First-principles data

Within PBE0-D3(BJ), the gas-phase reaction HfF4(SMe2) → HfF4 + Me2S is found to have a Hf-S distance to the leaving ligand in the reactant of 2.816 Å, a total Wiberg-Mayer bond order to the leaving ligand of 0.33, a relaxed force constant of the bond that breaks of 56 N/m, a Bader charge on the leaving ligand in the reactant of 0.11 e and an electronic dissociation energy to unrelaxed fragments of 100 kJ/mol.

Within PBE0-D3(BJ), the gas-phase reaction Hf(OMe)4(SMe2) → Hf(OMe)4 + Me2S is found to have a Hf-S distance to the leaving ligand in the reactant of 2.875 Å, a total Wiberg-Mayer bond order to the leaving ligand of 0.27, a relaxed force constant of the bond that breaks of 35 N/m, a Bader charge on the leaving ligand in the reactant of 0.06 e and an electronic dissociation energy to unrelaxed fragments of 74 kJ/mol.